Q: What does r2SCAN+rVV10 on rescaled rev-vdW-DF2 geometries give for Si-terminated TaSi₂(101̄2) with one Ta atom 4.2 Å below the surface replaced by W (remark: the same calculation in rev-vdW-DF2 missed its lab check on pure metals)?
A: The formation energy of substitutional W on the Ta site (referenced to the elemental solids) is 0.65 eV.

Task: estimate the RPBE on rescaled rev-vdW-DF2 geometries result for H substituting for one Cu atom at a depth of 1.0 Å in Al-terminated θ-CuAl₂(001) (H sits at the side of the vacancy, whose formation is included) (remark: the same calculation in rev-vdW-DF2 missed its lab check on pure metals).
Answer: substitution energy (H taken from gaseous ½ H2, Cu returned to solid Cu) 1.14 eV and energy change on moving the impurity to this site from an equivalent site 3.5 Å below the surface -0.42 eV

Task: estimate the r2SCAN+rVV10 on rescaled rev-vdW-DF2 geometries result for the Al-terminated Al₃Ta(110) surface with one Al atom at 5.3 Å depth replaced by Br (remark: the same calculation in rev-vdW-DF2 missed its lab check on pure metals).
Answer: Br_Al defect formation energy with chemical potentials fixed by gas-phase HBr minus ½ H₂ for Br and the elemental solid for Al 4.27 eV

Q: What does RPBE on rescaled rev-vdW-DF2 geometries give for the Co/Si-terminated CoSi(100) slab with Mg substituted for one of its top-layer Si atoms (remark: the same calculation in rev-vdW-DF2 missed its lab check on pure metals; the clean slab may be magnetic)?
A: The formation energy of substitutional Mg on the Si site (referenced to the elemental solids) is 0.84 eV.

Q: What does r2SCAN meta-GGA give for Mo substituted at the W position in non-crystalline W₃₉Si₂₃N₃₈ (mean value over the sites sampled) (remark: not checked against measurements; a learned potential made the glass)?
A: The energy of substitution with Mo and W chemical potentials taken from the bulk elements is -0.38 eV.

Task: estimate the r2SCAN+rVV10 on rescaled rev-vdW-DF2 geometries result for S in place of one Mo atom 3.0 Å below the Mo(100) surface (remark: the same calculation in rev-vdW-DF2 missed its lab check on pure metals).
Answer: substitution energy of S for Mo (S referenced to gas-phase H₂S minus H₂, Mo to solid Mo) 1.16 eV and energy change on moving the impurity to this site from an equivalent site 4.6 Å below the surface -0.75 eV

Q: What does RPBE on rescaled rev-vdW-DF2 geometries give for substitutional Zn at the Ti site 4.7 Å below the Si-terminated C54-TiSi₂(111) surface (axes chosen so that a < b < c) (remark: the same calculation in rev-vdW-DF2 missed its lab check on pure metals; the clean surface is partly reconstructed)?
A: The formation energy of substitutional Zn on the Ti site (referenced to the elemental solids) is 3.31 eV.

Q: What does rev-vdW-DF2 give for a substitutional Ru impurity at a lattice site 4.4 Å beneath the (111) surface of Ir (remark: this method missed its lab check on pure metals)?
A: The formation energy of substitutional Ru on the Ir site (referenced to the elemental solids) is -0.17 eV.

Q: What does PBEsol on r2SCAN geometries give for Na substituted at the Ta position in non-crystalline Cu₅₀Ta₅₀ (mean value over the sites sampled) (remark: not checked against measurements; a learned potential made the glass; only 2 sites gave a value)?
A: The energy of substitution with Na and Ta chemical potentials taken from the bulk elements is 2.66 eV.

Task: estimate the BEEF-vdW on rescaled rev-vdW-DF2 geometries result for stepped Rh(211) with one Rh atom at a depth of 0.7 Å replaced by F (F moves off-site on relaxation) (remark: the same calculation in rev-vdW-DF2 missed its lab check on pure metals; metastable, as the impurity lies lower away from the site).
Answer: F_Rh defect formation energy with chemical potentials fixed by gas-phase HF minus ½ H₂ for F and the elemental solid for Rh 1.15 eV and energy change on moving the impurity to this site from an equivalent site 4.5 Å below the surface -2.35 eV

Task: estimate the RPBE on rescaled rev-vdW-DF2 geometries result for O in place of one Si atom 5.3 Å below the Si-terminated ZrSi2(021) surface (axes c < a < b, O relaxes off the site) (remark: the same calculation in rev-vdW-DF2 missed its lab check on pure metals).
Answer: substitution energy of O for Si (O referenced to gas-phase H₂O minus H₂, Si to solid Si) 2.22 eV

Q: What does RPBE on rescaled rev-vdW-DF2 geometries give for Si-terminated IrSi(011) with one Ir atom 0.8 Å below the surface replaced by Pt (crystal axes b, a, c in order of increasing length) (remark: the same calculation in rev-vdW-DF2 missed its lab check on pure metals)?
A: The formation energy of substitutional Pt on the Ir site (referenced to the elemental solids) is -0.49 eV and the energy change on moving the impurity to this site from an equivalent site 3.5 Å below the surface is -0.20 eV.

Task: estimate the RPBE on rescaled rev-vdW-DF2 geometries result for Ga in place of one Ni atom 4.2 Å below the Al/Ni-terminated NiAl(110) surface (remark: the same calculation in rev-vdW-DF2 missed its lab check on pure metals).
Answer: substitution energy of Ga for Ni (Ga referenced to gas-phase GaH₃ minus 3/2 H₂, Ni to ferromagnetic bulk Ni) 0.70 eV

Q: What does PBEsol on r2SCAN geometries give for Au substituted at the Ni position in non-crystalline Ni₅₀Zr₅₀ (mean value over the sites sampled) (remark: not checked against measurements; a learned potential made the glass; only 2 sites gave a value)?
A: The energy of substitution with Au and Ni chemical potentials taken from the bulk elements is -0.05 eV.

Task: estimate the RPBE on rescaled rev-vdW-DF2 geometries result for Al_Mo defect at a depth of 0.1 Å in Mo/Si-terminated tetragonal MoSi₂(110) (remark: the same calculation in rev-vdW-DF2 missed its lab check on pure metals).
Answer: formation energy of substitutional Al on the Mo site (referenced to the elemental solids) 0.81 eV and energy change on moving the impurity to this site from an equivalent site 4.6 Å below the surface -2.37 eV

Task: estimate the rev-vdW-DF2 result for the Ni/Si-terminated NiSi(010) slab with I substituted for one of its top-layer Si atoms (shortest axis b, longest axis c, iodine relaxes out of the lattice site) (remark: this method missed its lab check on pure metals).
Answer: I_Si defect formation energy with chemical potentials fixed by gas-phase HI minus ½ H₂ for I and the elemental solid for Si -1.11 eV and energy change on moving the impurity to this site from an equivalent site 5.0 Å below the surface -4.49 eV